Simulation summary

At the RPBE on rescaled rev-vdW-DF2 geometries level, inward diffusion of O at the Si-terminated Mo3Si(110) surface (1.5 O atoms/nm², from its most stable site on the surface to that up to 2.15 Å deep) (remark: not checked against measurements) shows an overall barrier (without zero-point energy) of 3.09 eV.
At the r2SCAN ΔSCF on r2SCAN+rVV10 geometries level, a surface O atom (bonded to 2 Ti, and to Mo of the adsorbate; level with the adsorbate-free surface's top heavy atom) beside intact adsorbed MoO2Cl2 on bare anatase TiO2(101) (coverage 0.86 per nm²) (remark: its lab check passed, but had no case like this; partly dissociated, with a bond stretched by over 18%) shows a core-level O 1s binding energy (from the vacuum level of the adsorbate-free surface, calibrated to one measured line) of 536.24 eV, a core-level O 1s binding-energy shift (relative to the substrate's own line) of 0.65 eV, an initial-state part of the O 1s shift (relative to the substrate's own line) of 0.39 eV and a final-state (screening) part of the O 1s shift (relative to the substrate's own line) of 0.26 eV.
According to RPBE-D3//r2SCAN+rVV10, MeOH adsorbed on amorphous SiO2 with 4.1 F per nm² (molecularly adsorbed at 0.69 per nm²) (remark: not checked against measurements; one small patch, and a learned potential made the glass; the surface is metastable, as it has a lower form) has an adsorption energy (negative if bound) of -0.29 eV.
At the RPBE//rev-vdW-DF2 level, CH3NH2* dissociation to CH3NH* + H* on the CoSi2(110) surface exposing both Co and Si (remark: not checked against measurements) shows a reaction energy (each species adsorbed separately) of -0.13 eV.
According to r2SCAN with HSE06 band edges, Al-site Au (AuAl) in cubic AlAs (remark: a further charge may be stable) has a highest stable charge of 0.00 e and a lowest stable charge of -2 e.
At the transition-state theory on RPBE//r2SCAN+rVV10 level, the reaction SiH2Cl2(g) → SiH2Cl* + Cl* (dissociative adsorption; SiH2Cl goes to the Si rest atom and Cl to the Si adatom) at an adatom and the nearest rest atom (bare Si and bare Si) on clean Si(111)-2×2 with adatoms (1.54 nm² cell) (remark: r2SCAN+rVV10 missed its lab check on barriers) shows a log10 of the rate of crossing the barrier in s⁻¹ (from the gas at 1 Torr, per free site, 400 °C) of -4.0, a log10 of the rate of crossing the barrier in s⁻¹ (from the gas at 1 Torr, per free site, 600 °C) of -2.7, a log10 of the rate of crossing the barrier in s⁻¹ (from the gas at 1 Torr, per free site, 800 °C) of -1.8 and a log10 of the rate of crossing the barrier in s⁻¹ (from the gas at 1 Torr, per free site, 1000 °C) of -1.2.
According to DFT (r2SCAN), diffusion of fluorine along the Σ5 (310)[001] symmetrical tilt grain boundary in body-centered cubic molybdenum (remark: this method missed its lab check) has an energy of the substitutional F above the most stable state of F there of 0.85 eV and an energy of the interstitial F above the most stable state of F there of 0.00 eV.
According to HSE06 on r2SCAN+rVV10 geometries, 2H-MoSe2 (space group P63/mmc) doped with 2.0×10²¹ cm⁻³ niobium occupying 12.5% of the molybdenum sites (layered bulk, periodic dopants (q = 0), undoped r2SCAN+rVV10 cell, w/o SOC) (remark: not checked against measurements) has a Fermi level below the valence band edge (undoped host with as many holes in rigid bands) of 0.461 eV and a density of states at the Fermi level (undoped host with as many holes in rigid bands) of 1.3e+22 per eV per cm³.
According to transition-state theory on ωB97M(2)//PBE0-D3(BJ), the gas-phase reaction ZnH(SH) → Zn + H2S (remark: not checked against measurements) has a log10 of the high-pressure rate constant in s⁻¹ (200 °C) of -18.4, a log10 of the high-pressure rate constant in s⁻¹ (300 °C) of -12.7 and a log10 of the high-pressure rate constant in s⁻¹ (400 °C) of -8.8.
At the transition-state theory on optB88-vdW//r2SCAN+rVV10 level, tetrakis(dimethylamido)hafnium adsorbed on a full inhibitor layer of bis(dimethylamino)dimethylsilane (bound by SiMe2(NMe2)2 → SiC4H12N* + C2H6N*; 1.1 per nm²) on bare TiN(100) slab (supercell area 1.78 nm², p_gas = 10 Pa) (remark: not checked against measurements; with estimated vibrations) shows a log10 of the equilibrium fractional coverage by the intact molecule, ignoring reactions (250 °C) of -6.5.
At the PBEsol on rescaled r2SCAN geometries level, a freestanding 1.11 nm thick membrane with (001) surface orientation, made of NiSi (space group No. 62) (atomic layers: 16, termination: Si on Ni (both faces), unrelaxed first interlayer spacing: 0.59 Å, temperature: 300 K, current direction: [010]) (remark: not checked against measurements) shows a ballistic conductance per width (Fermi level shifted by -0.2 eV) of 7.33 G₀/nm, a ballistic conductance per width (Fermi level shifted by -0.1 eV) of 6.91 G₀/nm, a ballistic conductance per width (Fermi level shifted by +0.1 eV) of 7.70 G₀/nm and a ballistic conductance per width (Fermi level shifted by +0.2 eV) of 8.63 G₀/nm.
At the ωB97M-V//ωB97X-D3(BJ) level, the gas-phase dissociation InCl2(NiPr2)⁻ → InCl(NiPr2)⁻ + Cl (remark: not checked against measurements) shows a dissociation energy at 0 K of 3.05 eV.